DFT results

Within DFT (PBEsol), O₄SnTi (space group I-4m2) is found to have an ω_max(Γ) of the simulation cell of 785.2 cm-1 and an energy of mixing ΔE_mix (reference states: TiO₂ and SnO₂, both in space group I41/amd) of 39.03 meV per atom.
SSeZr (space group P3m1) was studied in r2SCAN+D3(BJ), where its ω_max(Γ) of the simulation cell equals 313.3 cm-1.
Within optB88-vdW, ordered PtSe₀.₂₅S₀.₇₅ (space group I-42m) is found to have an ω_max(Γ) of the simulation cell of 426.7 cm-1 and an energy of mixing ΔE_mix (reference states: PtS and PtSe, both in space group P42/mmc) of 18.54 meV per atom.
LuO₂ScY₆ (space group Fm-3m) was studied in SevenNet-l3i5 (machine-learned potential) (remark: doubtful: the result may have an error that comes from the set-up or the analysis), where its ω_max(Γ) of the simulation cell equals 299.5 cm-1.